Task: estimate the HISS result for an O vacancy with added 2 H near the interface of orthorhombic Hf0.5Zr0.5O2(100) on amorphous SiO2 (0.6 Å into the amorphous SiO2 from interface 1) (remark: one site in one model; the passivant doesn't stay bonded at the defect; includes a wider rearrangement of the stack; the same calculation in HSE06 missed its lab check).
Answer: trap level Et(+4/+2) referenced to EV of orthorhombic Hf0.5Zr0.5O2 3.66 eV

Q: What does ωB97M-V/SMD//B3LYP-D4 give for the aqueous cleavage of the Sn-O bond of Sn(OH)3-OSn(OH)3 (a cluster model of SnO2) by two HF (3 further explicit waters, etchant at 1 mol/L, its parts already together, a path on which the metal first binds the new group) (remark: this method missed its lab check; includes the metal's uptake of water; the metal may hold too few waters; forms with a further bridge, which can be much lower, were left out)?
A: The relative Gibbs energy of the post-reaction complex (25 °C, separated reactants as zero) is -135.2 kJ/mol.